Calculated properties

initially bare Au(111), after adsorbing 4.6 Cl per nm², reaction 1/2 Cl2(g) → Cl(surface), 0.87 nm² cell; RPBE//r2SCAN+rVV10 (remark: r2SCAN+rVV10 missed its lab check); mean reaction energy (from zero up to this coverage) -0.51 eV; mean reaction energy (from 3.4 per nm² up to this coverage) -0.48 eV
single Au adatom at a close-packed step on vicinal Ag(100); RPBE (remark: the same calculation in r2SCAN+rVV10 missed its lab check on metal adatoms); adsorption energy at the step's foot, from the free atom (negative if bound) -2.482 eV
HfZrO4 [Pc, #7], Y_Hf-La_Hf, polar orthorhombic phase, Hf and Zr in alternate (001) planes, charge -1, spin 1/2, about C1 symmetry, nucleus: Y with 8 O at 2.15 to 2.94 Å, part of the defect, 2.22 Å from the atom with the most spin; PBEsol on HSE06 geometries (remark: this charge is never the stable one; the isotropic part lacks core polarization); isotropic ⁸⁹Y hyperfine coupling a 5.12 MHz; axial ⁸⁹Y hyperfine coupling b (A∥ = a + 2b) -0.54 MHz
Si-Si bond of the SiGe cluster model SiF3-Si(GeH3)3 undergoing oxidation by peroxyacetic acid in aqueous solution, 3 extra explicit H2O, [etchant] = 1 M, multistep oxidation pathway; ωB97M-V/C-PCM//B3LYP-D4 (remark: this method missed its lab check); Gibbs energy barrier at 25 °C (largest rise from the reactants or any minimum reached first) 53.8 kJ/mol; log10 of the Eyring rate per bond in s⁻¹ (25 °C, 1 mol/L of etchant) 3.4
TiN(001)/a-Ta2O5/TiN(001) MIM structure with 5.2 added oxygen atoms per nm², Ti atom (bonded to 1 O at 1.80 Å and 4 N at 1.98 to 2.28 Å; 2.3 Å from the defect's centre; in the electrode's outer plane) at an N vacancy (in the electrode's outer plane) in a stack; r2SCAN ΔSCF (remark: atoms' shifts narrowly missed their lab check; one small model of the interface); core-level Ti 2p binding-energy shift (relative to the same atom without the defect) -0.28 eV
bare θ-TaN(0001), ending in Ta, reacted MeOH (split into CH3O (on Ta) and H (on Ta)), adsorbed at an areal density of 1.12/nm²; r2SCAN on r2SCAN+rVV10 geometries (remark: the surface is metastable, as it has a lower form; other products may be lower); work function with the adsorbate 4.36 eV
an adlayer of acac on Al-terminated Ni2Al3(10-11), 1.93 nm² cell, acac: acetylacetonate; r2SCAN+rVV10//rev-vdW-DF2 (remark: not checked against measurements); mean formation energy per adsorbate (3.6 per nm², against CH4(g), H2O(g) and H2(g)) 3.21 eV
AlAs [F-43m], in tension along [210], other stresses relaxed; RPBE; true tensile stress (at 1% tensile strain) 0.89 GPa; true tensile stress (at 2.5% tensile strain) 2.23 GPa; true tensile stress (at 5% tensile strain) 4.39 GPa; true tensile stress (at 7.5% tensile strain) 6.42 GPa; true tensile stress (at 10% tensile strain) 8.29 GPa; true tensile stress (at 12.5% tensile strain) 9.93 GPa
diamond(100)-(2×1) with one H per dimer atom, HF coverage 4.0 nm⁻², surface area of 1.01 nm² per cell; r2SCAN+rVV10 (remark: a rebuilt layer, which a real surface needn't reach; this method missed its lab check on level shifts); shift of the vacuum level from the unmodified surface (against the potential deep in the slab) 0.83 eV
gaseous RuF2(OH), name: difluoro(hydroxo)ruthenium; G0W0@ωB97X-D3(BJ)//ωB97X-D3(BJ) (remark: not checked against measurements); binding energy of occupied level 13 (counted from the highest, with levels of like energy grouped) 15.1 eV; binding energy of occupied level 14 (counted from the highest, with levels of like energy grouped) 16.2 eV; binding energy of occupied level 15 (counted from the highest, with levels of like energy grouped) 16.4 eV; binding energy of occupied level 16 (counted from the highest, with levels of like energy grouped) 16.9 eV; binding energy of occupied level 17 (counted from the highest, with levels of like energy grouped) 17.3 eV; binding energy of occupied level 18 (counted from the highest, with levels of like energy grouped) 30.8 eV
SrZrO3 (perovskite, 8 f.u.) with Bi-for-Sr substitution (×2) and Sr vacancy (×1), lowest in energy of the configurations tested, no applied stress, space group Pm, referred to pseudocubic axes a ≤ b ≤ c; LDA (remark: not checked against measurements); lattice constant a 4.042 Å; lattice constant b 4.043 Å; lattice constant c 4.067 Å; volume per formula unit 66.46 Å³; mean bond angle at the anions that join octahedra 153.1 degrees; largest deviation of a cell angle from 90° 0.3 degrees
a-Ga-Zn-O (cation ratio Ga:Zn = 2:1), Ga atom (bonded to 5 O; to 4 O without the defect; 3.75 Å from the defect) at an O vacancy (charge +2; the missing O was bonded to 2 Ga and 1 Zn; nearest metals Ga at 1.8 Å, Zn at 2.3 Å, Ga at 2.4 Å, Ga at 3.1 Å and Ga at 3.1 Å); r2SCAN (remark: such values missed their lab check; a learned potential made the glass); quadrupole coupling C_Q of ⁷¹Ga 9.8 MHz; field-gradient asymmetry η 0.85
amorphous In-Ga-Zn oxide (In:Ga:Zn = 2:3:1), Ga atom (with a share of the trapped electrons; neighbours O at 1.89, 1.91 and 2.01 Å; nearest metal Ga at 2.60 Å; 1.58 Å from the defect) at an O vacancy with one H 2.1 Å away (charge -1; as H on metal; the missing O was bonded to 1 In and 2 Ga; the metals nearest to the vacant site are Ga at 1.6 Å, Ga at 1.6 Å, In at 2.3 Å, Ga at 3.5 Å and Ga at 3.8 Å); r2SCAN (remark: not checked against measurements; a learned potential made the glass; metals trap two of the electrons, and in HSE06 such forms are almost never as stable as charge +1; without the cell's charged background, about 0.2 eV higher per unit of positive charge; with the core hole its sign may differ); initial-state Ga 1s binding-energy shift (relative to its element's mean in the defect-free film) 0.49 eV; initial-state Ga 1s binding-energy shift (relative to the same atom without the defect) 0.05 eV
Zn4SeS3 [P-43m, #215], B_Se defect, ordered structure, atoms exchanged with the bulk elements; HSE06 (remark: an unsure finite-size correction; not checked against measurements); formation energy with Fermi level at valence band top (charge +5) 2.60 eV
ZrO2 in the polar orthorhombic Pca2_1 structure with Mg replacing 3.12% of the cations and O vacancies on 1.56% (compensating) and 1.56% (uncompensated) of the O sites, mechanically free, single Zr31MgO62 SQS, monodomain, long axis as 1, polarization as 3, sign of P taken from the fluorite reference; LDA (remark: not checked against measurements); piezoelectric constant e33 -1.83 C/m²; piezoelectric constant e31 -0.81 C/m²; piezoelectric constant e32 -1.54 C/m²; piezoelectric constant e15 -0.11 C/m²; piezoelectric constant e24 0.83 C/m²
substitutional P (Si site) at the (101) twin boundary of NiSi in the MnP structure, solute concentration per unit boundary area: 1.98 nm⁻²; PBEsol + Landauer transport (remark: the same calculation in r2SCAN missed its lab check on pure metals' clean boundaries; a lower structure may exist; may not be converged); specific resistance added to the clean boundary's -0.060 fΩ m²; specific resistance 1.54 fΩ m²; mean electron reflection probability 49.4 %; Landauer conductance per area 0.3200 ×10¹⁵ S/m²
β-Ga2O3 [C2/m], Ca on Ga's site, charge 0, spin 1/2, on the Ga site with 6 O at a mean 2.00 Å, about C1 symmetry, nucleus: Ca with 6 O at 2.14 to 2.32 Å, part of the defect, 2.32 Å from the atom with the most spin; DD-PBE0 on HSE06 geometries; quadrupole coupling eQVzz/h of ⁴³Ca -4.00 MHz; net spin on the atom (in its Voronoi cell) -0.001 electrons
clean m-HfO2(-111), Cl atom (bonded to 2 Hf of the surface) of reacted SiMe2Cl2 (split into C2H6ClSi (on Hf and O) and Cl (on Hf)), adsorbed at an areal density of 0.76/nm²; r2SCAN ΔSCF on r2SCAN+rVV10 geometries (remark: its lab check passed, but had no case like this; other products may be lower); core-level Cl 2p3/2 binding energy (from the vacuum level of the adsorbate-free surface, calibrated to one measured line) 203.57 eV
initially clean Cu(111) surface with N at a coverage of 18.2 × 10¹⁴ cm⁻², recoil ejection of N from the surface, 6.513 eV primary knock-on atom N in the topmost position, 4 N–Cu bonds to the slab, directed along the normal toward vacuum, 0.66 nm² cell, 0 K, one simulation; r2SCAN molecular dynamics; magnetic moment within the N's atomic spheres (at 76.19 fs) 1.91 μB
Si(100)-(2×1), with one F on each dimer atom, one impact of a neutral 75 eV Ar atom, incident along the normal, aimed at a point 0.1 Å from the middle of the widest gap between the top atoms, on a line that passes 1.89 Å from Si 1.2 Å below the top and 0.15 Å from Si 2.5 Å below the top, slab at 0 K; r2SCAN molecular dynamics (remark: not checked against measurements; the slab is thin for this impact; one trajectory, not a mean); kinetic energy of the Si ejected from the back 45.32 eV; exit angle of the Si ejected from the back (from the normal) 8 degrees
4H-SiC [P63mc, #186], F_i-Mg_Si, +1 charge state in 4H, slightly distorted from Cs to C1 symmetry; PBEsol at r2SCAN's lattice (remark: the ground state's spin is unsure); bond length F-C (at the defect) 1.447 Å; bond length Mg-F (at the defect) 1.783 Å
HCHO* → HCO* + H* on Ru(0001) with 1.9 chd per nm², 1.59 nm² cell, chd: 1,3-cyclohexadiene; rev-vdW-DF2 (remark: this method missed its lab check on clean surfaces' barriers); activation barrier from the adsorbed reactant 0.07 eV
aqueous [GeOF(OH)]²⁻, trigonal pyramidal, singlet; B3LYP-D4/C-PCM with no outer waters; O-H bond length of the most positive H 0.970 Å; zero-point energy 41.0 kJ/mol; coordination number of Ge 3
reaction Cu(hfac)2(g) + 2 [Al(CH3)2Cl]2(g) + 21/2 H2(g) → CuAl(s) + Al(hfac)(CH3)2(g) + 2 Al(CH3)Cl2(g) + CH3CCH(g) + C2H4(g) + 4 CH4(g) + 2 H2O(g) + 6 HF(g), hfac: hexafluoroacetylacetonate; r2SCAN+rVV10//rev-vdW-DF2 (remark: this method missed its lab check, putting depositions too far uphill); electronic reaction energy -5.62 eV; reaction free energy with each gas at 1 bar (200 °C) -7.79 eV; reaction free energy with each gas at 1 bar (300 °C) -8.51 eV; reaction free energy with each gas at 1 bar (400 °C) -9.20 eV